Calculated properties

formula & space group & system & theory & remark & result \\
\hline
self-diffusion along the symmetrical Σ9 (221)[1-10] tilt boundary in face-centered cubic iridium & - & - & DFT-PBEsol & the same calculation in r2SCAN missed its lab check & iridium vacancy migration barrier in the [1-10] direction 1.41 eV; iridium vacancy migration barrier in the [11-4] direction 1.47 eV; Ir self-interstitial migration energy along [1-10] 1.58 eV; Ir self-interstitial migration energy along [11-4] 1.97 eV \\
clean (110) surface of tungsten & - & C atom (bonded to H and 2 C, and to W of the surface; C-C 1.44 to 1.46 Å, C-surface W 2.51 Å) of intact adsorbed pyridine, adsorption density 0.88 nm⁻² & r2SCAN ΔSCF on r2SCAN+rVV10 geometries & not checked against measurements & core-level C 1s binding-energy shift (relative to C bonded to H and 2 C in gaseous pyridine, 1.39 and 1.39 Å from its heavy neighbours, after adding the adsorbate-free surface's work function) -1.55 eV; initial-state part of the C 1s shift (relative to C bonded to H and 2 C in gaseous pyridine, 1.39 and 1.39 Å from its heavy neighbours, after adding the adsorbate-free surface's work function) 1.57 eV; final-state (screening) part of the C 1s shift (relative to C bonded to H and 2 C in gaseous pyridine, 1.39 and 1.39 Å from its heavy neighbours, after adding the adsorbate-free surface's work function) -3.12 eV \\
the aqueous oxidation of the Ge-H bond of GeH(SiH3)F-H (a cluster model of SiGe) by H2O2 & - & 3 further explicit waters, etchant at 1 mol/L, a second alternative to the lowest path found, multistep oxidation & DLPNO-CCSD(T)/CBS//B3LYP-D4 plus ωB97M-V/SMD solvation & this method missed its lab check; rough, as a constrained structure stands in for a saddle; a closed shell was kept, though an open one is lower; ωB97M-V's barriers for Ge and SiGe are far above those from measured etch rates & Gibbs free energy barrier at 25 °C (largest rise from the reactants or any preceding minimum) 141.3 kJ/mol \\
monoclinic HfO$_{2}$ & - & point defect Al$_{\mathrm{Hf}}$, charge state +1 & DFT-HSE06 & - & separation between aluminum and its 7th closest neighboring oxygen atom 2.73 Å \\
P21/c ZrO$_{2}$ with 6.25% of the cations replaced by Si & - & Zr$_{30}$Si$_{2}$O$_{64}$ SQS supercell, one configuration, matched to the polar phase's (111) plane at 0% biaxial strain, own lowest-energy orientation & HSE06 on r2SCAN+rVV10 geometries & not checked against measurements; the monoclinic phase is strongly distorted & calculated energy gap (counting any defect levels) 5.73 eV \\
isolated Pd atom on substrate-free 1H-MoS$_{2}$ single layer with a through-thickness S divacancy, one S atom missing from each face at the same lateral site & - & - & RPBE on r2SCAN+rVV10 geometries & the same calculation in r2SCAN+rVV10 missed its lab check & adsorption energy at the most stable site, relative to the isolated atom (positive = bound) 3.05 eV; energy of the transition state for crossing the sheet, with the free atom as zero 1.11 eV; energy at the global minimum site vs. adatom on the pristine sheet -1.52 eV; E$_{TS}$ for penetration vs. adatom on the pristine sheet 2.64 eV \\
an interstitial O2 molecule in amorphous In-Ga oxide (In:Ga = 1:1) & - & at a site beside a void where it rests at charge 0 as a triplet O2 molecule, with O bonded to no metal, and O bonded to no metal & DFT-HSE06 & a learned potential made the glass; not checked against measurements, and a related check on crystals missed; one site in one model; includes a lasting rearrangement of the glass & E$_{c}$ − ε(0/-2) 0.66 eV; E$_{c}$ − ε(-1/-2) 1.05 eV \\
bixbyite In$_{2}$O$_{3}$ & - & point defect As$_{\mathrm{i}}$ & HSE06 + a hydrogenic model with r2SCAN's band mass & a lower state may be missing; the host's gap may be too narrow; this method missed its lab check & ε(+3/+2) − E$_{v}$ 2.38 eV; E$_{c}$ − ε(+3/+2) 0.23 eV; ε(+2/+1) − E$_{v}$ 2.51 eV; E$_{c}$ − ε(+2/+1) 0.10 eV; ε(+1/0) − E$_{v}$ 2.58 eV; E$_{c}$ − ε(+1/0) 0.03 eV \\
alpha-Ti & - & point defect B$_{\mathrm{i}}$, minimum-energy geometry along the jump path & DFT-PBEsol & this method missed its lab check & V$_{rel}$ 9.6 Å3 \\
Ti substituting for Al at the coincidence interface of Al3Sc(111) with O-terminated α-quartz SiO2(0001) & - & substituting for Al 2.8 Å from the interface plane, one solute atom per 0.87 nm², matched at 3:4 surface cells, rotated by 30°, SiO2 strained by 1.7% and 1.7% & DFT-r2SCAN & not checked against measurements; an idealized interface, with no sites tried inside the SiO2; the partner has distorted; a lower structure may exist & E$_{seg}$ vs. substitutional solute in bulk Al$_{3}$Sc (E$_{seg}$ < 0: segregation favored) -0.38 eV \\
aqueous equilibrium [CoCl5(H2O)]²⁻ ⇌ [CoCl5(OH)]³⁻ + H⁺ & - & - & ωB97M-V/SMD//B3LYP-D4 with 12 explicit outer waters & this method missed its lab check; the method's mean absolute error on like measurements is 1.6 log units; a species may have a lower form; a closed shell was kept, though an open one is lower; a species often fell apart among outer waters & pKa value at 25 °C 8.7; Δ$_{r}$G° at 25 °C 49.7 kJ/mol \\
Cu_Ga-H complex near the a-Al$_{2}$O$_{3}$/a-InGaZnO$_{4}$ interface & - & 1.9 Å from interface 1 on the amorphous InGaZnO$_{4}$ side & DFT-r2SCAN & one site in one model; an unsure charge correction; not checked against measurements & binding energy E$_{b}$ referenced to an isolated H atom, positive for a bound state, with the defect charge unchanged at -1 3.20 eV; binding energy E$_{b}$ referenced to an isolated H atom, positive for a bound state, for the Fermi level at the conduction band minimum of amorphous InGaZnO$_{4}$ 3.65 eV \\
cassiterite (SnO$_{2}$) & - & point defect Co$_{\mathrm{i}}$, minimum-energy geometry along the jump path & DFT-HSE06 & not checked against measurements & relaxation volume at charge +2, Fermi level at the top of the valence band 8.9 Å3; relaxation volume at charge +2, Fermi level at the bottom of the conduction band 26.6 Å3 \\
gaseous tBuNH2⁺ & - & doublet, cation of: tert-butylamine & ωB97X-D3(BJ) & - & lowest CH$_{3}$ Hirshfeld group charge 0.13 e; most positive Hirshfeld charge on a single CH$_{3}$ group 0.17 e; net Hirshfeld charge on the carbon atom carrying no hydrogen atoms 0.06 e; Hirshfeld charge summed over the atoms of the NH$_{2}$ moiety 0.51 e; min. Hirshfeld spin on one CH$_{3}$ group 0.03; highest spin population of a single CH$_{3}$ unit from Hirshfeld analysis 0.15 \\
amorphous InGaZnO4 of low density (5.24 g/cm³) & - & O atom (bonded to 3 In at 2.07 to 2.16 Å), defect-free, quenched sample 5 & LAK on r2SCAN geometries & such values missed their lab check; a learned potential made the glass & C_Q(¹⁷O) 4.02 MHz \\
stepped Si(001)-(2×1) (rebonded SB steps, otherwise clean) & - & reaction Cl* + H* → HCl(g) (recombinative desorption) at the two atoms of the upper terrace's last dimer (Si-Cl and Si-H), cell cross-section 4.73 nm² parallel to the surface & rev-vdW-DF2//r2SCAN+rVV10 & not checked against measurements; a structure isn't fully relaxed; its electronic state is in doubt; the steps were kept buckled, though a level form with spins is lower in some methods & energy change of reaction up to the adsorbed products 2.48 eV \\
RuTiSi & Ima2 & after r2SCAN structural relaxation, unit cell with c < a < b & LAK & - & (ρ₀λ)_a, constant mean free path 19.5 ×10⁻¹⁶ Ω m²; resistivity–mean free path product for transport along b, constant-λ approximation 69.3 ×10⁻¹⁶ Ω m²; product of bulk resistivity and electron mean free path for current along c, with constant mean free path 54.3 ×10⁻¹⁶ Ω m²; constant-mean-free-path ρλ (harmonic mean over the three principal axes) 35.7 ×10⁻¹⁶ Ω m² \\
bare NiAl(110) slab & - & reaction Mo(CO)6 → Mo(CO)5* + CO*, 0.92 nm² slab cell, gas phase at 10 Pa & transition-state theory on optB88-vdW//r2SCAN+rVV10 & r2SCAN+rVV10 missed its lab check on sticking probabilities & Arrhenius activation energy for reaction from the adsorbed state (250 °C) 0.02 eV; log k (base 10, k in s⁻¹) for the surface reaction from the adsorbed state at 250 °C 12.5; log k$_{b}$ (base 10, backward reaction, s⁻¹) at 250 °C 0.8; log10 of forward reaction events per site per second at 250 °C, disregarding the reverse reaction 0.8 \\
bare NiSi(010), in the setting Pnma, whose b is the shortest axis & - & surface Ni atom (bonded to 4 Si, and to Cl of the adsorbate; 0.1 Å above the adsorbate-free surface's top heavy atom) beside reacted PCl3 (split into Cl2P (on Ni and Si) and Cl (on Si)), coverage 0.89 per nm² & RPBE ΔSCF on r2SCAN+rVV10 geometries & its lab check passed, but had no case like this; the thin slab distorts; the surface is metastable, as it has a lower form; its calibration, in a metal, may not carry over; other products may be lower & Ni 2p3/2 binding energy (referenced to the Fermi level, calibrated to one measured line) 852.80 eV \\
interstitial S at the (10 -6 -4 1)/(8 -6 -2 -9) asymmetric grain boundary (70°) of hcp Ru & - & MLFF-screened site, rank 69 out of 76 counting from the most stable, areal solute concentration 0.99 atoms/nm² & r2SCAN + Landauer transport & this method missed its lab check on pure metals' clean boundaries & additional specific resistance due to the solute 0.133 fΩ m²; specific resistance 0.892 fΩ m²; mean electron reflection probability for incidence from the (10 -6 -4 1) grain 55.8 %; mean electron reflection probability for incidence from the (8 -6 -2 -9) grain 61.1 %; areal Landauer conductance 0.6554 ×10¹⁵ S/m² \\
gas-phase dissociative ionization e⁻ + ZnCpEt → ZnCp⁺ + C2H5 + 2 e⁻ & - & - & PBE0-D3(BJ)//ωB97X-D3(BJ) & not checked against measurements & thermochemical threshold at 0 K 10.24 eV \\
aqueous oxidation of the Si-Sb bond of SiH2(OH)-SbH2 (a cluster model of antimony-doped silicon) by H2O2 & - & 3 additional explicit water molecules, 1 M etchant, stepwise oxidation & PBE0-D3(BJ)/SMD//B3LYP-D4 & this method missed its lab check & Gibbs free energy barrier at 25 °C (largest rise from the reactants or any preceding minimum) 79.5 kJ/mol; base-10 logarithm of the per-bond Eyring rate in s⁻¹ at 25 °C and an etchant concentration of 1 mol L⁻¹ -1.1 \\
bare copper(111) & - & reaction EtSH → SH* + C2H5* (EtSH = ethanethiol), cell footprint 0.88 nm² & r2SCAN+rVV10 & - & atoms-in-molecules (AIM) charge of the reacting C atom at the transition state -0.04 e; atoms-in-molecules (AIM) charge of the reacting S atom at the transition state -0.33 e \\
amorphous Ga-Zn oxide (Ga:Zn = 1:2) & - & Zn atom (bonded to 3 O and 1 H; to 4 O without the defect; 1.87 Å from the defect) at an O vacancy holding two H (charge +2; as one H on metal and a hydroxyl; the missing O was bonded to 1 Ga and 3 Zn; nearest metals Ga at 1.9 Å, Zn at 1.9 Å, Zn at 2.1 Å, Zn at 2.8 Å and Zn at 3.3 Å) & HSE06 on r2SCAN geometries & such values missed their lab check; a learned potential made the glass & ⁶⁷Zn quadrupole coupling constant (C_Q) 42.1 MHz \\